GaBP$_2$ (P$\bar{6}$m2) / hybrid DFT (HSE06) / theoretical band gap E$_g$ 1.5 eV
cubic perovskite yttrium orthoaluminate / DFT (PBEsol) / theoretical band gap E$_g$ 2.8 eV